compound, space group, method, optical anisotropy Δn, refr. index
Rb4LiSn8TeBr3Cl16, #1, "HSEsol, of the electrons alone, at long wavelengths", 0.325, 2.002